With rev-vdW-DF2, we obtain for the elementary step CH3CH(CH3)OH* + * → CH3CH(CH3)O* + H* on Ru(0001) (remark: this method missed its lab check) an energy barrier for the surface reaction from the adsorbed initial state of 0.70 eV and a transition-state energy referenced to the vapor-phase reactant of -0.22 eV.